Computed values

Formula; Space group; Case; Functional; Remark; Result
RhCuO2; No. 194; holes; r2SCAN + spin-orbit coupling; The undoped crystal's own electrons and holes change the coefficient by 10 μV/K or more up to 10¹⁹ per cm³ at 900 K, and the second set's often at heavier doping and lower temperature too. Those values, of which some even have their sign reversed, hang on the gap, and on giving electrons and holes the same relaxation time. r2SCAN usually makes a gap too narrow. HSE06 gives these bands a gap of 2.25 eV; "Seebeck coefficient at 600 K and a carrier concentration of 1e+18 cm⁻³ 774 μV K⁻¹; Seebeck coefficient at 600 K and a carrier concentration of 1e+19 cm⁻³ 583 μV K⁻¹; Seebeck coefficient at 600 K and a carrier concentration of 1e+20 cm⁻³ 386 μV K⁻¹; Seebeck coefficient at 600 K and a carrier concentration of 1e+21 cm⁻³ 196 μV K⁻¹"
ScCuGe; P-62m; electrons; r2SCAN + spin-orbit coupling; The undoped crystal's own electrons and holes change the coefficient by 10 μV/K or more up to 10²¹ per cm³ at 300 K, up to 10²¹ at 600 K and up to 10²¹ at 900 K, and the second set's often at heavier doping and lower temperature too. Those values hang on the overlap, and on giving electrons and holes the same relaxation time. r2SCAN can close a real gap. HSE06 gives these bands no gap; "Seebeck coefficient at 600 K and a carrier concentration of 1e+18 cm⁻³ -15 μV K⁻¹; Seebeck coefficient at 600 K and a carrier concentration of 1e+19 cm⁻³ -15 μV K⁻¹; Seebeck coefficient at 600 K and a carrier concentration of 1e+20 cm⁻³ -15 μV K⁻¹; Seebeck coefficient at 600 K and a carrier concentration of 1e+21 cm⁻³ -13 μV K⁻¹"
ScBaS2F; No. 123; electrons as charge carriers; r2SCAN + spin-orbit coupling; -; "Seebeck coefficient at 600 K and a carrier concentration of 1e+18 cm⁻³ -525 μV K⁻¹; Seebeck coefficient at 600 K and a carrier concentration of 1e+19 cm⁻³ -329 μV K⁻¹; Seebeck coefficient at 600 K and a carrier concentration of 1e+20 cm⁻³ -152 μV K⁻¹; Seebeck coefficient at 600 K and a carrier concentration of 1e+21 cm⁻³ -46 μV K⁻¹"
Zn4CdS5; No. 156; electrons as charge carriers; HSE06 + spin-orbit coupling; -; "Seebeck coefficient at 600 K and a carrier concentration of 1e+18 cm⁻³ -393 μV K⁻¹; Seebeck coefficient at 600 K and a carrier concentration of 1e+19 cm⁻³ -200 μV K⁻¹; Seebeck coefficient at 600 K and a carrier concentration of 1e+20 cm⁻³ -46 μV K⁻¹"